Computed values

Pb₃Ge₅ (P3m1, trigonal) by r²SCAN -> DOS within ~0.2 eV of E_F 0.322 states/eV per atom
Nb₃Ti₂N₅ (R3̄m, rhombohedral), pressure: 20 GPa by PBEsol -> DOS within ~0.2 eV of E_F 0.422 states/eV per atom
SrVPb2 (I4/mmm) by PBE -> DOS within ~0.2 eV of E_F 0.930 states/eV per atom
full-Heusler Ru₂CrSi by PBE (remark: not the ground state; doubtful) -> DOS within ~0.2 eV of E_F 0.238 states/eV per atom, spin polarization near E_F 92.47 %
InPd₂La (P6₃/mmc, hexagonal), pressure: 8 GPa by PBEsol (remark: doubtful: the average over energy may be far from the value at the Fermi level itself, and can even change the other way) -> DOS within ~0.2 eV of E_F 0.501 states/eV per atom
BiInPd₄ (P6̄m2, hexagonal) by SCAN -> DOS within ~0.2 eV of E_F 0.498 states/eV per atom
merenskyite (palladium ditelluride), pressure: 2 GPa by LAK -> DOS within ~0.2 eV of E_F 0.481 states/eV per atom, average Fermi velocity 6.590 10⁵ m/s
BiSnF (P3m1, trigonal) by PBE -> DOS within ~0.2 eV of E_F 0.533 states/eV per atom
RhGe (F-43m) by PBE -> DOS within ~0.2 eV of E_F 0.409 states/eV per atom, average Fermi velocity 8.117 10⁵ m/s, energy relative to the Pm3̄m phase 273.9 meV/atom
In₂SrSi₂ (P4mm, tetragonal) by PBE (remark: doubtful) -> DOS within ~0.2 eV of E_F 0.151 states/eV per atom
η-AuSn4 (Ccce), on the lattice of CuSn4 by WC -> DOS within ~0.2 eV of E_F 0.438 states/eV per atom
Co₃Fe (Cmmm, orthorhombic) by revTPSS -> DOS within ~0.2 eV of E_F 0.879 states/eV per atom, average Fermi velocity 3.357 10⁵ m/s, spin polarization near E_F -65.21 %, largest on-site spin moment 2.502 μ_B
CsCl-type AlPt by TPSS -> DOS within ~0.2 eV of E_F 0.336 states/eV per atom, average Fermi velocity 9.458 10⁵ m/s, energy relative to the P213 phase 100.4 meV/atom
Pt3NiGeSi3 (Pm), at 2.5 GPa by PBE -> DOS within ~0.2 eV of E_F 0.274 states/eV per atom
1T-hafnium(IV) telluride (P3̄m1, trigonal) by r2SCAN+D3(BJ) -> DOS within ~0.2 eV of E_F 0.161 states/eV per atom, average Fermi velocity 3.652 10⁵ m/s, isotropic shear modulus μ (Hill approximation) 20.55 GPa, Hill-averaged Young's modulus 48.90 GPa, c11 81.65 GPa, c12 14.91 GPa
AuPd₆Fe (P4/mmm, tetragonal), ε_biax = +0.5% in the (110) plane by PBEsol -> DOS within ~0.2 eV of E_F 1.007 states/eV per atom, spin polarization near E_F -27.64 %, largest on-site spin moment 3.362 μ_B